r²SCAN with spin-orbit coupling run on Ga2Hg3Te5Br2 (C2) finished: Δ_SO (r2SCAN+SOC) = 0.678 eV, r²SCAN spin-splitting energy ΔE at the VBM = 20 meV, r2SCAN Rashba coefficient α_R at the valence band maximum = 0.55 eV Å, uniaxial share of the spin texture around the valence band maximum, calculated with r2SCAN = 100 %, overall single-axis fraction of the VBM spin texture (r2SCAN) = 96 %
r²SCAN with spin-orbit coupling run on ZnIn2Te4 (I-4) finished: Δ_SO (r2SCAN+SOC) = 0.808 eV, r²SCAN spin-splitting energy ΔE at the VBM = 2 meV, r2SCAN Rashba coefficient α_R at the valence band maximum = 0.21 eV Å, spin splitting at the bottom of the conduction band with the r2SCAN meta-GGA = 2 meV, Rashba parameter at the conduction band minimum (r2SCAN) = 0.28 eV Å
r²SCAN with spin-orbit coupling run on HfS2 (Fd-3m) finished: Δ_SO (r2SCAN+SOC) = 0.169 eV, r²SCAN spin-splitting energy ΔE at the VBM = 0.000 meV, r2SCAN Rashba coefficient α_R at the valence band maximum = 0.00 eV Å, spin splitting at the bottom of the conduction band with the r2SCAN meta-GGA = 0.000 meV, Rashba parameter at the conduction band minimum (r2SCAN) = 0.00 eV Å
r²SCAN with spin-orbit coupling run on rocksalt barium telluride (Fm-3m) finished: Δ_SO (r2SCAN+SOC) = 0.830 eV, r²SCAN spin-splitting energy ΔE at the VBM = 0.000 meV, r2SCAN Rashba coefficient α_R at the valence band maximum = 0.00 eV Å, spin splitting at the bottom of the conduction band with the r2SCAN meta-GGA = 0.000 meV, Rashba parameter at the conduction band minimum (r2SCAN) = 0.00 eV Å
r²SCAN with spin-orbit coupling run on HgZnGeSe4 (I-4) finished: Δ_SO (r2SCAN+SOC) = 0.368 eV, r²SCAN spin-splitting energy ΔE at the VBM = 3 meV, r2SCAN Rashba coefficient α_R at the valence band maximum = 0.22 eV Å, spin splitting at the bottom of the conduction band with the r2SCAN meta-GGA = 0.000 meV, Rashba parameter at the conduction band minimum (r2SCAN) = 0.05 eV Å
r²SCAN with spin-orbit coupling run on Hg2Li2GeSe5 (C2) finished: Δ_SO (r2SCAN+SOC) = 0.303 eV, r²SCAN spin-splitting energy ΔE at the VBM = 22 meV, r2SCAN Rashba coefficient α_R at the valence band maximum = 0.34 eV Å, uniaxial share of the spin texture around the valence band maximum, calculated with r2SCAN = 58 %, overall single-axis fraction of the VBM spin texture (r2SCAN) = 52 %
r²SCAN with spin-orbit coupling run on antifluorite sodium telluride finished: Δ_SO (r2SCAN+SOC) = 0.744 eV, r²SCAN spin-splitting energy ΔE at the VBM = 0.000 meV, r2SCAN Rashba coefficient α_R at the valence band maximum = 0.00 eV Å, spin splitting at the bottom of the conduction band with the r2SCAN meta-GGA = 0.000 meV, Rashba parameter at the conduction band minimum (r2SCAN) = 0.00 eV Å
r²SCAN with spin-orbit coupling run on ZrIrBi (F-43m) finished: Δ_SO (r2SCAN+SOC) = 0.713 eV, r²SCAN spin-splitting energy ΔE at the VBM = 0.000 meV, spin splitting at the bottom of the conduction band with the r2SCAN meta-GGA = 0.000 meV, Rashba parameter at the conduction band minimum (r2SCAN) = 0.00 eV Å, valley splitting at the valence band maximum (r2SCAN) = 0.000 meV
r²SCAN with spin-orbit coupling run on CuAgLu2Te4 (Cm) finished: Δ_SO (r2SCAN+SOC) = 0.737 eV, r²SCAN spin-splitting energy ΔE at the VBM = 3 meV, r2SCAN Rashba coefficient α_R at the valence band maximum = 0.20 eV Å, uniaxial share of the spin texture around the valence band maximum, calculated with r2SCAN = 100 %, overall single-axis fraction of the VBM spin texture (r2SCAN) = 98 %
r²SCAN with spin-orbit coupling run on rocksalt calcium telluride finished: Δ_SO (r2SCAN+SOC) = 0.872 eV, r²SCAN spin-splitting energy ΔE at the VBM = 0.000 meV, r2SCAN Rashba coefficient α_R at the valence band maximum = 0.00 eV Å, spin splitting at the bottom of the conduction band with the r2SCAN meta-GGA = 0.000 meV, Rashba parameter at the conduction band minimum (r2SCAN) = 0.00 eV Å
r²SCAN with spin-orbit coupling run on LiBeSb (Pnma) finished: Δ_SO (r2SCAN+SOC) = 0.722 eV, r²SCAN spin-splitting energy ΔE at the VBM = 0.000 meV, r2SCAN Rashba coefficient α_R at the valence band maximum = 0.00 eV Å, spin splitting at the bottom of the conduction band with the r2SCAN meta-GGA = 0.000 meV, Rashba parameter at the conduction band minimum (r2SCAN) = 0.00 eV Å
r²SCAN with spin-orbit coupling run on chalcopyrite silver aluminum selenide (I-42d) finished: Δ_SO (r2SCAN+SOC) = 0.192 eV, r²SCAN spin-splitting energy ΔE at the VBM = 30 meV, r2SCAN Rashba coefficient α_R at the valence band maximum = 0.35 eV Å, uniaxial share of the spin texture around the valence band maximum, calculated with r2SCAN = 50 %, overall single-axis fraction of the VBM spin texture (r2SCAN) = 50 %